We ran r²SCAN on rhombohedral La2NiO12Sr2W2 (R-3m) (at a pressure of 5 GPa) and found that its volumetric change is -3.371 %.
When rhombohedral SSeZn2 (R3m) (at a pressure of 3 GPa) is calculated with r²SCAN, the volumetric change is -3.768 %.
We ran r²SCAN on rhombohedral Cu7S5SeTe (R3m) (at a pressure of 6 GPa) and found that its volumetric change is -6.219 %.
When Pb3Hg2S4Te (R3m) (at 4 GPa) is calculated with r²SCAN, the volumetric change is -5.758 %.
We ran r²SCAN+D3(BJ) on trigonal C6H16ClN (P31c) (at a pressure of 1.5 GPa) and found that its volumetric change is -8.386 %.
We ran r²SCAN on Zr3O (P6322) (at 15 GPa) and found that its volumetric change is -8.609 %.
We ran r²SCAN+D3(BJ) on tetragonal C4H8I4Sn (P-421c) (at a pressure of 1.5 GPa) and found that its volumetric change is -9.500 %.
We ran r²SCAN on trigonal Hg4S3Te3Zn2 (P3m1) (at a pressure of 4.5 GPa) and found that its volumetric change is -7.173 %.
When Ti3Co2Cu2 (I4/mmm) (at 3 GPa) is calculated with GGA-PBEsol, the volumetric change is -1.785 %.
When Fe4Ni5 (I4/m) (at 5 GPa) is calculated with GGA-PBEsol, the volumetric change is -2.224 %.
When Ta16Cu2Au2AlGa3 (I422) (at 4.5 GPa) is calculated with r²SCAN, the volumetric change is -2.038 %.
We ran r²SCAN+D3(BJ) on monoclinic C3H6N6O5 (P21/c) (at a pressure of 1.5 GPa) and found that its volumetric change is -6.142 %.